Crystal; Space group; Case; Theory; Remark; Result
gaseous SiCl3(iPr-amd); -; name: trichloro(N,N'-diisopropylacetamidinato)silane; ωB97M-V without VV10//ωB97X-D3(BJ); not checked against measurements; average static electronic dipole polarizability 26.2 Å³
polar o-ZrO₂ with 12.5% of the cations replaced by Y and 3.12% of the O sites left vacant as compensation; -; (001) film at -2% biaxial strain, one quasi-random Zr28Y4O62 cell; HSE06 on r²SCAN+rVV10 geometries; "not checked against measurements; a more distorted form of the stress-free polar phase is lower"; theoretical bandgap energy (counting any defect levels) 5.02 eV
gas-phase dissociative ionization e⁻ + Si(OMe)3(acac) → Si(OMe)3⁺ + acac + 2 e⁻; -; acac: acetylacetonato; B2GP-PLYP-D3(BJ)//ωB97X-D3(BJ); not checked against measurements; E_th (thermochemical, 0 K) 10.42 eV
Ge-I; -; Zn interstitial, at the measured lattice, charge +1, spin 1/2, about Td symmetry, nucleus: Ge with 4 Ge at 2.45 Å, 7.36 Å from the atom with the most spin, mean of 4 alike; PBEsol on HSE06 geometries; probably depends on the cell's size; integrated spin magnetization in the atom's Voronoi volume 0.002 electrons
amorphous gallium-zinc oxide (1:2 Ga:Zn); -; "O atom (of a hydroxyl; neighbours Zn at 2.00 Å (which has 4 O), Zn at 2.03 Å (3 O), Zn at 2.05 Å (4 O); H at 0.998 Å; 1.0 Å from the defect) at interstitial H (charge -1; as a hydroxyl; nearest metals Zn at 2.4 Å, Zn at 2.4 Å, Zn at 2.4 Å, Zn at 2.7 Å and Ga at 2.9 Å)"; HSE06 ΔSCF on r²SCAN geometries; "a learned potential made the glass; it may ionize in a larger cell; metals trap two of the electrons, and in HSE06 such forms are almost never as stable as charge +1; includes a lasting rearrangement of the glass; without the cell's charged background, about 0.2 eV higher per unit of positive charge"; O 1s chemical shift in binding energy, referenced to the average of all O sites in the defect-free film 0.86 eV
amorphous-phase Ga₂O₃; -; Ga atom (bonded to 4 O at 1.82 to 1.86 Å) (the higher in coupling of 2 such), defect-free, quenched sample 6; r²SCAN with semicore states; "such values missed their lab check; a learned potential made the glass"; C_Q(⁷¹Ga) -10.9 MHz
monoclinic HfO₂; P2₁/c, monoclinic; Sc-Cu pair (Sc_{Hf}–Cuᵢ), charge -1, spin 1/2, about C1 symmetry, nucleus: Sc with 7 O at 2.11 to 2.31 Å and 1 Cu at 2.58 Å, part of the defect, 2.58 Å from the atom with the most spin; PBEsol on HSE06 geometries; "not checked against measurements; this charge is never the stable one; the sign means little, as η is near 1"; nuclear quadrupole coupling constant of ⁴⁵Sc 10.5 MHz
vitreous Si₄O₅N₂; -; reaction Si-O + HBr → Si-Br + H-O of one molecule with one Si-O bond, at one 1.61 Å bond picked as typical, with the attacked Si bonded to 3 O and 1 N, and the leaving O to 2 Si at an angle of 149° to the bond; r²SCAN+rVV10; "not checked against measurements; a learned potential made the glass"; ΔE(free molecule + empty glass → pre-reaction complex) 1.50 eV
loss of one H atom from adsorbed N₂H₄ to the Ru(101̄5) surface, leaving NH₂NH* and H*, at a C₂H₅ precoverage of 5.9 per nm²; -; 1.35 nm² cell; harmonic transition-state theory on optB88-vdW//rev-vdW-DF2; "the same calculation in rev-vdW-DF2 missed its lab check on clean surfaces' barriers; the layer has a lower arrangement that the search missed; the barrier may be too high, as the path starts above the reactants' lowest state; the search may have missed a lower arrangement of the layer"; "log10 of the forward rate constant in s⁻¹ at 200 °C 4.7; log10 of the forward rate constant in s⁻¹ at 300 °C 6.0; log10 of the forward rate constant in s⁻¹ at 400 °C 6.9"
Mo; Im3̄m, cubic; ordered alloy with Ta substituting for 1 of 16 Mo atoms, neutral Mo15Ta cell of symmetry Pm-3m, in tension along [100], other stresses relaxed; r2SCAN; -; "transverse strain ε_[010] under an applied tensile strain of 13.4% -3.5 %; transverse strain ε_[010] under an applied tensile strain of 15% -4.1 %; transverse strain ε_[010] under an applied tensile strain of 17.5% -5.0 %"
amorphous indium-zinc oxide (1:2 In:Zn); -; "O atom (bonded to 1 In and 3 Zn; 2.85 Å from the defect) at an O vacancy holding one H (charge +1; as H on metal; the missing O was bonded to 1 In and 3 Zn; nearest metals Zn at 1.7 Å, Zn at 2.0 Å, Zn at 2.3 Å, In at 2.8 Å and In at 3.1 Å)"; LAK on r²SCAN geometries; "such values missed their lab check; a learned potential made the glass; includes a lasting rearrangement of the glass"; ¹⁷O quadrupole coupling constant (C_Q) -1.77 MHz
RuSi; Pm3̄m, cubic; Au dopant on a Si site, rich limits set by the pure elements or spontaneous vacancies, ignoring other compounds; optB86b-vdW on r²SCAN geometries; "not checked against measurements; may not be converged with the cell's size"; "solution energy of Au under Ru-rich conditions, relative to bulk Au 1.96 eV; solution energy of Au under Si-rich conditions, relative to bulk Au 2.57 eV"
monoclinic ZrO₂; P2₁/c, monoclinic; Ga-Ti pair (Ga_{Zr}–Ti_{Zr}), charge 0, spin 1/2, about C1 symmetry, nucleus: Zr with 7 O at 2.05 to 2.23 Å, 2.15 Å from the atom with the most spin; HSE06; a lower, rearranged state exists; "integrated spin magnetization in the atom's Voronoi volume -0.015 electrons; l = 0 projected spin population in the atom's PAW sphere -0.003 electrons; p-projected spin magnetization within the atom's PAW sphere -0.001 electrons; d contribution to the site's PAW-sphere spin magnetisation -0.012 electrons"
bare, distorted (100) surface of cubic TaN; -; W atom (bonded to 6 F, and to N and Ta of the surface) of intact adsorbed WF6, coverage 0.65 per nm²; r²SCAN ΔSCF on r²SCAN+rVV10 geometries; "not checked against measurements; the thin slab distorts; the surface is metastable, as it has a lower form; a lower magnetic state wasn't used; the slab is probably too thin, so it may be 0.4 eV off; a bond of the surface opens; less sure for a transition metal in a compound"; "W 4f7/2 BE shift from W with 6 bonded F neighbors in WF₆ vapor (WF of the adsorbate-free surface added) -9.09 eV; initial-state W 4f7/2 binding energy shift (vs. W bound to 6 F in gaseous WF₆, work function of the adsorbate-free surface added) -5.09 eV; final-state (FS) term of the W 4f7/2 CLS (ref. W bound to 6 F in WF₆ gas, adsorbate-free surface WF added) -4.00 eV"
the reaction CH3N(CH3)CH2CHN(CH3)CH3* → CH3N(CH3)CH2CH* + N(CH3)2* on Al-terminated NiAl(100); -; -; RPBE//rev-vdW-DF2; -; activation energy (E_a) relative to the adsorbed reactant state 0.76 eV
Pca2₁ ZrO₂ with Ca on 6.25% and Nb on 12.5% of the cation sites; -; stress-free, one quasi-random Zr26Nb4Ca2O64 cell; r2SCAN; -; "direction-averaged clamped-strain static permittivity 29.5; static dielectric constant along the long a axis at fixed strain 23.3; static dielectric tensor component ε_22 at constant strain 34.1; clamped static relative permittivity along the polar axis c 31.1"
F₂ adsorption complex on hydroxylated wz-ZnO(101̄0) (3.0 terminal OH/nm², 3.0 bridging OH/nm², 3.0 H₂O/nm²); -; coverage 0.75 per nm², reacted: split into OHF (with OH from the surface, unbound) and F (on Zn), 1 F-F bond opened; ωB97M-V//r²SCAN+rVV10; "not checked against measurements; other products may be lower"; ΔE_ads, reactive, from the gas phase (exothermic < 0) -2.20 eV
C on Si's site with added H near the interface of Si3N4 on Si(001); -; 3.8 Å into the Si from interface 1; TASK; "one site in one model; a metastable level in HSE06; the same calculation in HSE06 missed its lab check"; Fermi energy relative to the Si VBM at which charge states 0 and -1 are equally stable 0.86 eV
adlayer of EtCp on Co/Si-terminated CoSi₂(110); -; 1.21 nm² cell; rev-vdW-DF2; -; "work function at a coverage of 0.8 per nm² 4.36 eV; average QTAIM (Bader) charge per adsorbate at 0.8 nm⁻² -0.58 e; work function at a coverage of 1.6 per nm² 3.96 eV; average QTAIM (Bader) charge per adsorbate at 1.6 nm⁻² -0.62 e; work function at a coverage of 2.5 per nm² 3.86 eV; average QTAIM (Bader) charge per adsorbate at 2.5 nm⁻² -1.26 e"
amorphous In-Ga-Zn oxide (In:Ga:Zn = 5:1:6); -; nearest metal to an H on metal at an O vacancy holding one H (charge +1); LAK ΔSCF on r²SCAN geometries; "not checked against measurements; a learned potential made the glass; without the cell's charged background, about 0.2 eV higher per unit of positive charge"; "Ga 2p ⟨ΔE_b⟩ over 6 Ga sites (zero at the mean Ga binding energy of the film without defects) 0.22 eV; Ga 2p XPS binding-energy shift from the element's average in the defect-free film (lowest of 6 sites occupied by Ga) -0.10 eV; Ga 2p core-level shift (CLS) from the mean Ga 2p BE of the defect-free film, maximum across the 6 sites that are Ga 0.51 eV"
OH adsorbed on AlN(10-10), with one OH on each top Al and one H on each top N; -; coverage 1.08 per nm², intact; r²SCAN+rVV10; "the surface is metastable, as it has a lower form; at best metastable, as a reacted form is lower in r2SCAN+rVV10; a bond of the surface opens"; "deformation energy of the surface 4.14 eV; E(adsorbate in adsorbed geometry) − E(relaxed free adsorbate) 0.01 eV; adsorbate-surface interaction energy E_int at the adsorbed geometry -4.83 eV; E_c^nl contribution to E_ads -0.12 eV; change in zero-point energy upon adsorption 0.15 eV; maximum adsorbate vibrational wavenumber (harmonic approximation) 3875 cm^-1"
perovskite BaZrO₃ with 1 N_O and 1 F_O substitutions in 8 formula units; -; lowest arrangement found, stress-free, space group Pmm2, pseudocubic axes a ≤ b ≤ c; PBEsol on r²SCAN+rVV10 geometries; "this method missed its lab check; its symmetry isn't settled"; "optical dielectric constant ε_opt (E ∥ a) 4.94; ε^∞_bb 4.95; high-frequency relative permittivity parallel to the c axis 4.97"
bare Cu(100); -; "Si atom (in C6H16NSi; bonded to 2 H and N, and to 4 Cu of the surface) of reacted SiH3(NiPr2) (split into C6H16NSi (on Cu) and H (on Cu)), coverage 0.99 per nm²"; PBEsol ΔSCF on r²SCAN+rVV10 geometries; "not checked against measurements; other products may be lower"; ΔBE(Si 2p3/2) vs. Si bonded to 3 H and N in SiH₃(NiPr₂)(g) (adsorbate-free surface work function added) -1.52 eV
vitreous GeSe; -; reaction Ge-Ge + H2O → Ge-OH + H-Ge of one molecule with one Ge-Ge bond, at one 2.47 Å bond picked as typical, with the attacked Ge bonded to 2 Se and 2 Ge, and the leaving Ge to 2 Se and 2 Ge at angles of 91°, 102° and 151° to the bond; rev-vdW-DF2 on r²SCAN+rVV10 geometries; "barely checked against measurements; a learned potential made the glass; probably about 0.2 eV too low, to judge by coupled cluster on molecules"; "transition-state energy relative to the gas-phase molecule and pristine glass 1.89 eV; E_TS − E(lowest state of the molecule beside the bond) 2.41 eV"
amorphous In-Ga oxide (In:Ga = 1:2); -; "O atom (bonded to 1 In and 2 Ga; 3.99 Å from the defect) at an O vacancy (charge +2; the missing O was bonded to 3 Ga; nearest metals Ga at 1.9 Å, Ga at 2.1 Å, Ga at 2.4 Å, Ga at 3.1 Å and In at 3.3 Å)"; r2SCAN; "such values missed their lab check; a learned potential made the glass"; "¹⁷O quadrupole coupling constant (C_Q) 4.87 MHz; asymmetry parameter η of the electric field gradient tensor 0.41"
polar orthorhombic (Pca21) ZrO2 with La on 9.38% of the cation sites and V on 9.38% of the cation sites; -; stress-free, one quasi-random Zr26La3V3O64 cell, lowest unconstrained path found for polarization reversal in 32 formula units; HSE06 on r²SCAN+rVV10 geometries; the polar phase is strongly distorted; theoretical bandgap energy (at the transition state) 3.33 eV
loss of one Cl atom from adsorbed AlClI₂ to the surface, forming AlI₂* and Cl*, on Al-terminated Ni₂Al₃(101̄1); -; -; rev-vdW-DF2; -; "length of the breaking Al-Cl bond in the transition state 3.35 Å; rigid-slab imaginary frequency at the first-order saddle point, given as a positive number 79 cm^-1; q_Bader(ads) at the TS -1.50 e; ΔE_ZPE‡ for the forward reaction -0.01 eV"
Ti on the Mo sublattice in 2D Janus MoSSe (2H, free-standing monolayer); -; -; r²SCAN+rVV10; such values missed their lab check; "(0/+) charge transition level above the VBM -0.15 eV; (0/+) charge transition level below the CBM 1.81 eV; (+1/0) charge transition level relative to the vacuum level -6.03 eV; (-/0) charge transition level above the VBM 0.70 eV; (-/0) charge transition level below the CBM 0.97 eV; (0/-1) charge transition level relative to the vacuum level -5.18 eV"
hexagonal La2O3; P-3m1; Cr on La's site, net spin 1 μB at charge +4 and 0 μB at charge +3; DD-r²SCAN; "an unsure charge correction; the host itself traps this carrier about as well"; "(3+/4+) charge transition level above the VBM 0.87 eV; (3+/4+) charge transition level below the CBM 5.16 eV"
ordered Mg₀.₁₂₅Zn₀.₈₇₅Se; F4̄3m, cubic; Sb dopant on a Mg site, an ordered alloy; HSE06; -; "shortest Sb–Se bond length, q = 0 2.70 Å; Sb off-site displacement, q = 0 0.87 Å"
S at the coincidence interface of Cu(111) with W(110); -; one solute atom per 1.11 nm², matched at 10:8 surface cells, rotated by 5.3°, W strained by -0.3% and -2.3%; PBEsol; "the same calculation in r2SCAN missed its lab check; an idealized interface, with no sites tried inside the W; the conductor would break within itself first"; Rice-Wang change in cleavage work per impurity atom (negative when embrittling), impurity left on the Cu side of the cleaved interface -1.39 eV
SiH2I adsorbed on Si-terminated NiSi2(111) precovered with 8.7 Cl per nm²; -; 1.15 nm² cell; rev-vdW-DF2; "the surface itself rearranges; an adsorbed state may be short-lived"; "net QTAIM charge on the adsorbate 0.13 e; work-function difference between the surface with and without the adsorbate -0.05 eV; wavenumber of the stiffest harmonic adsorbate mode 2210 cm^-1"